Calculated properties

compound; symmetry; functional; ΔEf [eV per atom]
BeNiMg2Si2; Pmn21; DFT (r2SCAN); -0.20